Simulation summary

| crystal | space group | system | theory | remark | result |
|---|---|---|---|---|---|
| Cr⁻ + I channel of DEA to gaseous CrI | - | - | PBE0-D3(BJ)//ωB97X-D3(BJ) | not checked against measurements; includes a large, rough spin-orbit shift | thermochemical threshold at 0 K 2.28 eV |
| gaseous Si(tBu)F3 | - | name: (tert-butyl)trifluorosilane | ωB97M-V//ωB97X-D3(BJ) | - | cation energy change on optimisation from the neutral molecule's geometry -0.97 eV |
| amorphous HfO$_2$ surface with an OH density of 6.7 nm⁻² | - | H2O adsorbed on a full inhibitor layer of 3-hexyne (bound by hexyne + H* → C6H11*; 2.5 per nm²), 1.19 nm² periodic slab, gas held at 10 Pa | transition-state theory on ωB97M-V//r²SCAN+rVV10 | r2SCAN+rVV10 missed its lab check on layers' densities and losses; one patch of a glass that a learned potential made | log10 of the equilibrium fractional coverage of the molecular (non-dissociated) precursor state at 250 °C, ignoring its reactions -3.0 |
| polar orthorhombic (Pca21) ZrO$_2$ with Ti on 12.5% of the cation sites | - | (111) film, ε$_{xx}$ = ε$_{yy}$ = 0%, single SQS cell (Zr$_{28}$Ti$_4$O$_{64}$) | DFT (r2SCAN) | not checked against measurements | ⟨ε^S⟩, static relative permittivity 32.9; ε$_⊥$ (static, normal to the film plane, fixed strain) 33.2; average high-frequency dielectric constant ε$_∞$ 5.22; clamped static relative permittivity along a (long axis) 24.4; static relative permittivity ε$_r$ along the b axis at constant strain 35.7; low-frequency dielectric constant along [001], the polar axis, at constant strain 38.6 |
| AlBr_ads + H_ads → Al_ads + HBr_ads on the (321) surface of molybdenum | - | - | harmonic transition-state theory on rev-vdW-DF2 | this method missed its lab check on barriers; only an estimate, as no saddle converged | base-10 logarithm of the per-site forward rate constant in s⁻¹ at 200 °C and unit coverages -11.4; base-10 logarithm of the per-site forward rate constant in s⁻¹ at 300 °C and unit coverages -7.0; base-10 logarithm of the per-site forward rate constant in s⁻¹ at 400 °C and unit coverages -3.9; log10 of the reverse rate constant in s⁻¹ at 300 °C, per site at unit coverages 12.7 |
| Hacac adsorbed on Al/Ir-terminated IrAl(110) | - | Hacac: acetylacetone (enol) | RPBE//rev-vdW-DF2 | the same calculation in rev-vdW-DF2 missed its lab check | surface binding energy of the adsorbate, E$_b$ (negative if bound) 0.11 eV; E$_f$ [CH$_4$(g)/H$_2$O(g)/H$_2$(g) reference] 6.23 eV |
| amorphous Al$_2$O$_3$ surface with an OH density of 7.2 nm⁻² | - | inhibitor layer of acetylacetone (enol) (bound by Hacac + OH* → C5H7O2* + H2O), supercell area of 1.11 nm² | HSE06-D3(BJ)//r²SCAN+rVV10 | r2SCAN+rVV10 missed its lab check on layers' densities and losses; one patch of a glass that a learned potential made; the slab has a lower form | reaction energy per newly adsorbed molecule as the surface density rises from 0 to 0.9 molecules/nm² -0.71 eV; reaction energy per newly adsorbed molecule as the surface density rises from 0.9 to 1.8 molecules/nm² -0.64 eV; reaction energy per newly adsorbed molecule as the surface density rises from 1.8 to 2.7 molecules/nm² -0.01 eV; reaction energy per newly adsorbed molecule as the surface density rises from 2.7 to 3.6 molecules/nm² 0.13 eV; reaction energy per newly adsorbed molecule as the surface density rises from 3.6 to 4.5 molecules/nm² 1.17 eV |
| NH$_3$-assisted hydrolysis of the Ge–Ge bond in the germanium cluster model GeH$_2$(GeH$_3$)-GeH$_3$ in aqueous solution | - | 3 extra explicit H2O, [etchant] = 1 M, direct route, no adduct | r²SCAN-D4/SMD//B3LYP-D4 | this method missed its lab check; no saddle was found, so a constrained structure stands in for it | Gibbs energy change ΔG at 25 °C on going from the separate reactants to the first transition state (in which Ge–O forms, Ge–Ge breaks and H is transferred) 129.1 kJ mol⁻¹ |
| amorphous 2:1:3 indium-gallium-zinc oxide | - | Zn atom (bonded to 4 O; 3.21 Å from the defect) at interstitial H (charge -1; as a hydroxyl; nearest metals Zn at 2.4 Å, Zn at 2.6 Å, In at 2.7 Å, In at 2.7 Å and Zn at 2.8 Å) | DFT (r2SCAN) | such values missed their lab check; a learned potential made the glass; it may ionize in a larger cell; metals trap two of the electrons, and in HSE06 such forms are almost never as stable as charge +1; includes a lasting rearrangement of the glass | ⁶⁷Zn NQCC (C_Q) 6.4 MHz; EFG tensor asymmetry 0.70 |
| an extra Mg atom in amorphous SiO2 of low density | - | charge +2, mean over cells | DFT (r2SCAN) | the glass is a bond-switching model | QTAIM charge of Mg at the start of migration 1.79 e; M$_{tot}$ at the migration IS 0 μB; nearest-neighbor distance of Mg in the initial state of migration 2.03 Å; lattice strain energy of the amorphous network before the migration jump 2.02 eV |
| amorphous InGaZnO4 of low density (4.75 g/cm³) | - | Ga atom (bonded to 4 O; 3.39 Å from the defect) at an O vacancy holding two H (charge 0; as two H on metals; the missing O was bonded to 1 Ga and 2 Zn; nearest metals Ga at 1.8 Å, Zn at 2.0 Å, Zn at 2.8 Å, In at 2.9 Å and Ga at 3.7 Å) | HSE06 on r²SCAN geometries | such values missed their lab check; a learned potential made the glass | ⁷¹Ga C_Q 23.1 MHz |
| SiCl$_4$ on clean monoclinic ZrO$_2$($\bar{1}$11) | - | adsorbed as the whole molecule, 0.75 per square nanometre | RPA+rSE@PBEsol//r²SCAN+rVV10 | not checked against measurements; at best metastable, as a reacted form is lower in r2SCAN+rVV10 | adsorption energy, negative when adsorption is favourable -1.66 eV |
| glassy Ga$_2$O$_3$ | - | O atom (bonded to 3 Ga; 1.56 Å from the defect) at an O vacancy holding two H (charge +2; as one H on metal and a hydroxyl; the missing O was bonded to 4 Ga; nearest metals Ga at 1.8 Å, Ga at 2.1 Å, Ga at 2.2 Å, Ga at 2.4 Å and Ga at 3.3 Å) | DFT (r2SCAN) | such values missed their lab check; a learned potential made the glass | C_Q(¹⁷O) 4.40 MHz; EFG tensor asymmetry 0.44 |
| the aqueous cleavage of the Si-Si bond of SiH2(OH)-SiH2CH3 (a cluster model of carbon-doped silicon) by water | - | 3 further explicit waters, in pure water, direct path with no adduct | ωB97M-V/C-PCM//B3LYP-D4 | this method missed its lab check | free energy of the pre-reaction complex with respect to the isolated reactants at 25 °C 16.0 kJ mol⁻¹; ΔG‡ relative to separated reactants (Si-O forming, Si-Si breaking, 4 H transfers, 25 °C) 137.4 kJ mol⁻¹; relative Gibbs energy of the post-reaction complex (25 °C, separated reactants as zero) -89.6 kJ mol⁻¹ |
| amorphous SiO2 with 4.1 OH per nm² | - | reaction O-H* + HfCpCl3 → O-HfCl3* + CpH (HfCpCl3 = trichloro(cyclopentadienyl)hafnium) at a full inhibitor layer of bis(dimethylamino)dimethylsilane (bound by SiMe2(NMe2)2 + H* → SiC4H12N* + C2H7N; 2.1 per nm²), less one molecule per cell,, 1.45 nm² cell, gas at 10 Pa | transition-state theory on ωB97M-V//r²SCAN+rVV10 | not checked against measurements; one patch of a glass that a learned potential made; the reference layer relaxed to a lower form; the slab has a lower form; with estimated vibrations | decadic logarithm of the rate coefficient in s⁻¹ for reaction out of the adsorbed state at 250 °C -3.9 |
| AlN(0001) surface terminated by NH$_2$ on three quarters of the top Al and by NH$_3$ on the remaining quarter | - | tetrakis(tert-butoxo)hafnium adsorbed, supercell area of 1.00 nm² | r²SCAN+rVV10 | not checked against measurements; crowded by its periodic images; the polar slab has an unscreened field | non-dissociative adsorption energy (negative if bound) -1.13 eV |
| ordered In$_{0.75}$Al$_{0.25}$As | P$\bar{4}$3m | C$_\text{i}$ center, ordered phase of the alloy | r²SCAN+rVV10 with HSE06 band edges | a charge may not be stable; a lower state may be missing | most positive stable charge state 2 e |
| Zr$_2$Si | I4/mcm | exchange of a host Si atom with a neighboring Si vacancy, jump vector (0, 0, -0.5) in fractional coordinates, jump length 2.65 Å | RPBE | not checked against measurements | migration energy E$_m$ 1.52 eV |
| the aqueous cleavage of the Si-Sn bond of SiH3-SnH3 (a cluster model of SiGeSn) by HF2⁻ | - | 3 further explicit waters, etchant at 1 mol/L, associative path | r²SCAN-D4/SMD//B3LYP-D4 | this method missed its lab check | relative Gibbs energy of the post-reaction complex (25 °C, separated reactants as zero) -44.5 kJ mol⁻¹ |
| Si→Al substitution (Si in place of Al) at the Σ3 (112)[1$\bar{1}$0] symmetric tilt GB in CsCl-structure NiAl | - | solute at its minimum-energy site, area per solute 0.80 nm² | DFT (r2SCAN) | - | distance between the silicon solute and its closest nickel neighbor 2.34 Å; distance between the silicon solute and its closest aluminum neighbor 2.60 Å; q$_{Bader}$ of the Si solute -0.05 e; V$_{Vor}$(Si solute) 11.3 Å^3 |
| the gas-phase dissociative ionization e⁻ + MoCl(NCMe) → MoCl⁺ + MeCN + 2 e⁻ | - | NCMe: acetonitrile | B2GP-PLYP-D3(BJ)//ωB97X-D3(BJ) | not checked against measurements; a ground state's spin is unsure | thermochemical threshold at 0 K 9.49 eV |
| amorphous In-Ga-Zn oxide (In:Ga:Zn = 3:1:2) | - | O atom (neighbours Zn at 1.87 Å (which has 3 O), Ga at 1.87 Å (5 O), In at 2.08 Å (5 O); 2.66 Å from the defect) at an O vacancy holding one H (charge +1; as H on metal; the missing O was bonded to 3 In and 1 Zn; nearest metals Zn at 2.0 Å, In at 2.2 Å, In at 2.5 Å, In at 2.5 Å and In at 3.6 Å) | LAK ΔSCF on r²SCAN geometries | not checked against measurements; a learned potential made the glass; without the cell's charged background, about 0.2 eV higher per unit of positive charge | XPS chemical shift ΔE$_b$ of the O 1s level relative to its mean in the defect-free film 0.07 eV |
| GaAs (F-43m) with S on 3.7% of the As sites (8.1×10²⁰ cm⁻³) | - | periodic array of neutral dopants, at the undoped r2SCAN lattice, no spin-orbit coupling | HSE06 on r²SCAN geometries | not checked against measurements | E$_c$(L) − E$_{CBM}$ in the undoped host 0.405 eV; L-valley energy relative to the conduction band edge (doped minus undoped) 0.142 eV |
| gaseous AlH3(NHMe2) | - | name: (dimethylamine)trihydridoaluminium | binary-encounter-Bethe (BEB) theory on Hartree-Fock orbitals with an ωB97M-V threshold | not checked against measurements | Maxwellian EII rate coefficient at kT_e = 2 eV 4.3e-16 m³/s; Maxwellian EII rate coefficient at kT_e = 3 eV 3.2e-15 m³/s; Maxwellian EII rate coefficient at kT_e = 5 eV 1.9e-14 m³/s; Maxwellian EII rate coefficient at kT_e = 10 eV 9.2e-14 m³/s |